compound  symmetry  system  theory  remark  result
alpha-Al2O3  R-3c  Ag on Al's site, charge 0, spin 1, about C3 symmetry, nucleus: O with 4 Al at 1.84 to 2.00 Å, 4.2 Å from the atom with the most spin, mean of 3 alike  r2SCAN on HSE06 geometries  -  ¹⁷O quadrupolar coupling constant C<sub>Q</sub> 2.08 MHz; N↑ − N↓ in the atom's Voronoi cell 0.015 electrons
gas-phase reaction MoF<sub>6</sub> + CH<sub>3</sub>SH → Mo(CH<sub>3</sub>S)F<sub>5</sub> + HF  -  -  PBE0-D3(BJ)//ωB97X-D3(BJ)  the same calculation in ωB97M-V missed its lab check on transition metals' reaction enthalpies  H(products) − H(reactants) at 298 K 19.4 kJ mol⁻¹
the gas-phase dissociative ionization e⁻ + SeH(hmds) → SeH + hmds⁺ (rearranged) + 2 e⁻  -  hmds: bis(trimethylsilyl)amido  ωB97M-V//ωB97X-D3(BJ)  not checked against measurements  reaction threshold energy from thermochemistry at 0 K 8.09 eV
β-Si<sub>3</sub>N<sub>4</sub>(0001) covered with NH<sub>2</sub> (6.0 nm⁻²) and NH (6.0 nm⁻²)  -  band of the Hf-N stretch of N bonded to two C and Hf (mixed with the rock of CH3 bonded to N; one mode per cell) at the reacting site before the step N-Hf(NH2)(NMe2)2* + NH3 → N-Hf(NH2)2(NMe2)* + HNMe2 (earlier: Hf(NMe2)4 binds at N-H and loses NMe2 as HNMe2, then NH3 replaces the grafted group's NMe2 with NH2, releasing HNMe2), 1.5 nm² surface cell  rev-vdW-DF2  such values missed their lab check in r2SCAN+rVV10  harmonic vibrational frequency 515 cm-1
reconstructed SrO-terminated tetragonal SrTiO<sub>3</sub>(001) after hydroxylation, with bridging OH on two Sr and lattice OH, in which 5.0 OH per nm² have been replaced by F  -  reaction OH(surface) + HF(g) → F(surface) + H2O(g), 1.21 nm² supercell  rev-vdW-DF2//r2SCAN+rVV10  not checked against measurements  integral reaction energy at this coverage, averaged from zero coverage -0.64 eV; incremental reaction energy, averaged from 3.3 per nm² up to this coverage -0.44 eV
MgZnSe<sub>2</sub>  P-4m2, tetragonal  Bi substituting for Zn, atomically ordered alloy  r2SCAN+rVV10 with HSE06 band edges  a further charge may be stable  highest stable charge state 1 e; q<sub>min</sub> (lowest stable charge state) -1 e
a-GaZnO (Ga:Zn = 1:2)  -  O atom (bonded to 2 Ga and 1 Zn; 3.36 Å from the defect) at an O vacancy (charge 0; the missing O was bonded to 1 Ga and 3 Zn; nearest metals Ga at 1.4 Å, Zn at 2.0 Å, Zn at 2.4 Å, Zn at 2.5 Å and Ga at 3.4 Å)  HSE06 on r2SCAN geometries  such values missed their lab check; a learned potential made the glass; includes a lasting rearrangement of the glass  ¹⁷O C_Q 4.83 MHz
HZO  Cmmm, orthorhombic  Co substituting for Hf  HSE06  less sure for a partly filled d or f shell; a charge may not be stable; the carriers may be the host's own; the host's gap may be too narrow; this method missed its lab check  (+3/+2) thermodynamic transition level above the valence band edge 0.27 eV; (+3/+2) thermodynamic transition level below the conduction band edge 5.09 eV
clean Ir(100) surface after uptake of 6.8 F atoms/nm²  -  removal of one surface atom as IrF4(g), 1.18 nm² supercell  rev-vdW-DF2//r2SCAN+rVV10  not checked against measurements; an upper bound  minimum removal energy over the sites sampled, any ligands coming from the surface 5.39 eV
S diffusion into the Si-terminated C54-TiSi<sub>2</sub>(111) surface  -  lattice labelled with a < b < c, θ = 1.5 S atoms nm⁻², penetration from the preferred surface site to the preferred site no more than 2.15 Å deep  RPBE on rescaled rev-vdW-DF2 geometries  not checked against measurements; the clean surface is partly reconstructed; the saddle leads to a state with a displaced host atom  overall ΔE‡ (no ZPE correction) 3.57 eV
c-silicon  -  substitutional Zn next to interstitial H, most stable configuration of each charge state  HSE06  -  ΔE<sub>f</sub> (q = -1, E<sub>F</sub> = E<sub>VBM</sub>) at a hydrostatic volume change ΔV/V<sub>0</sub> = -1.5% 88 meV; ΔE<sub>f</sub> (q = -1, E<sub>F</sub> = E<sub>VBM</sub>) at a hydrostatic volume change ΔV/V<sub>0</sub> = +1.5% -93 meV; formation energy shift for q = -1 at E<sub>F</sub> = E<sub>V</sub> under -2% in-plane biaxial strain on (001), energetically preferred orientation 14 meV; change in defect formation energy at -1% strain under uniaxial stress along [110] for charge state -1, most favorable orientation, Fermi level at the VBM -56 meV; change in defect formation energy at +1% strain under uniaxial stress along [110] for charge state -1, most favorable orientation, Fermi level at the VBM -90 meV
amorphous In-Ga-Zn oxide (In:Ga:Zn = 1:1:2)  -  O atom (bonded to 2 In and 1 Ga; 3.40 Å from the defect) at an O vacancy holding two H (charge 0; as two H on metals; the missing O was bonded to 1 Ga and 2 Zn; nearest metals Ga at 1.9 Å, Zn at 1.9 Å, Zn at 2.1 Å, Zn at 3.1 Å and Ga at 3.3 Å)  r2SCAN  such values missed their lab check; a learned potential made the glass  ¹⁷O C_Q 5.19 MHz; quadrupole asymmetry parameter η 0.57
ethanol adsorbed on the bare NiO(100) surface  -  not dissociated, surface concentration 0.73E14 cm-2  rev-vdW-DF2//r2SCAN+rVV10  not checked against measurements; no Hubbard U  adsorption energy E<sub>ads</sub> (negative = exothermic) -0.81 eV
SiH<sub>3</sub>CH<sub>3</sub>* → CH<sub>3</sub>* + SiH<sub>3</sub>* over NiSi(111) terminated by Ni and Si, CH<sub>2</sub>CHCH<sub>2</sub> precoverage 1.7 nm⁻²  -  supercell area of 1.16 nm²  harmonic transition-state theory on optB88-vdW//rev-vdW-DF2  the same calculation in rev-vdW-DF2 missed its lab check on clean surfaces' barriers  log₁₀ of the forward rate constant k<sub>f</sub> (s⁻¹) at 200 °C -1.1; log₁₀ of the forward rate constant k<sub>f</sub> (s⁻¹) at 300 °C 0.9; log₁₀ of the forward rate constant k<sub>f</sub> (s⁻¹) at 400 °C 2.2; log10 of the reverse rate constant in s⁻¹ at 300 °C, per site at unit coverages -8.8; log10 of the reactive sticking probability at 300 °C, assuming no blocking by the layer -10.4
diamond (carbon)  -  substitutional Pt, defect charge -1, spin magnetic moment 3 μ<sub>B</sub>  r2SCAN + T-matrix  not checked against measurements; leaves out scattering by the defect's spin or reorientation  lowest resonant phonon-scattering frequency, sharp or broad, from the scattering phase shifts 4.7 THz
hydroxylated monoclinic HfO2(001), with 7.6 bridging OH per nm², then modified (OH replaced by Br: 5.7 per nm²)  -  recoil ejection of HfBr from the surface, 15.82 eV recoil along the outward surface normal applied to HfBr as a unit, bridging ligands included, 4 Hf-O, 1 Hf-Br and 1 Br-Hf surface bonds, Hf 2.67 Å beneath the topmost atom, 1.06 nm² supercell, T = 0 K, single MD trajectory, fragment taken as the kicked atoms with any ligands carried along, less any that detached  r2SCAN molecular dynamics  may be off, as the trajectory didn't conserve energy well  surface-ward force on the departing fragment at 167.8 fs 1.21 eV/Å; surface-ward force on the departing fragment at 214.3 fs 1.43 eV/Å; surface-ward force on the departing fragment at 274.3 fs -1.13 eV/Å; surface-ward force on the departing fragment at 332.8 fs 2.38 eV/Å; surface-ward force on the departing fragment at 424.3 fs -3.04 eV/Å; surface-ward force on the departing fragment at 487.3 fs 2.42 eV/Å